Calculated properties

Q: What does r2SCAN meta-GGA give for Ca2AlSi2 (P4/mbm)?
A: The Al 3p electron count per atom (filled states) is 2.5, the band center ε_3p − EF of occupied Al states is -2.77 eV, the Si 3p electron count per atom (filled states) is 3.5 and the band center ε_3p − EF of occupied Si states is -2.55 eV.

Task: estimate the r²SCAN+rVV10 result for C6H4CuN6O2 (P2_1/m).
Answer: N 2p electron count per atom (filled states) 3.3, nitrogen 2p band centre (filled states only, valence band top at zero) -4.75 eV, H 1s electron count per atom (filled states) 0.6 and hydrogen 1s band centre (filled states only, valence band top at zero) -6.46 eV

Task: estimate the r2SCAN meta-GGA result for Mg6In2N (Fm-3m).
Answer: In 5s electron count per atom (filled states) 1.7, band center ε_5s − EF of occupied In states -5.77 eV, In 5p electron count per atom (filled states) 3.5, band center ε_5p − EF of occupied In states -2.42 eV, N 2p electron count per atom (filled states) 5.0 and band center ε_2p − EF of occupied N states -3.97 eV

Task: estimate the r²SCAN+rVV10 result for Cs2FeCrS4 (Fddd).
Answer: Cs 5p electron count per atom (filled states) 6.0, cesium 5p band centre (filled states only, valence band top at zero) -8.51 eV, Fe 3d electron count per atom (filled states) 6.3, iron 3d band centre (filled states only, valence band top at zero) -3.36 eV, Cr 3d electron count per atom (filled states) 4.9 and chromium 3d band centre (filled states only, valence band top at zero) -2.63 eV

Q: What does r2SCAN meta-GGA give for Sc5P4S (I4/m)?
A: The Sc 3d electron count per atom (filled states) is 1.8, the band center ε_3d − EF of occupied Sc states is -3.30 eV, the P 3p electron count per atom (filled states) is 4.1, the band center ε_3p − EF of occupied P states is -3.16 eV, the S 3p electron count per atom (filled states) is 4.8 and the band center ε_3p − EF of occupied S states is -4.89 eV.

Task: estimate the r²SCAN+U result for Bi2FeSnO6 (P21/c).
Answer: Sn 5s electron count per atom (filled states) 0.6, tin 5s band centre (filled states only, valence band top at zero) -7.61 eV, Sn 5p electron count per atom (filled states) 0.9, tin 5p band centre (filled states only, valence band top at zero) -5.25 eV, O 2p electron count per atom (filled states) 5.1 and oxygen 2p band centre (filled states only, valence band top at zero) -3.54 eV

Task: estimate the r2SCAN meta-GGA result for NbIrIn (P-62m).
Answer: In 5p electron count per atom (filled states) 2.3 and band center ε_5p − EF of occupied In states -3.90 eV

Q: What does r2SCAN meta-GGA give for CuAu6Ga (I4/mmm)?
A: The Ga 4p electron count per atom (filled states) is 2.6 and the band center ε_4p − EF of occupied Ga states is -4.57 eV.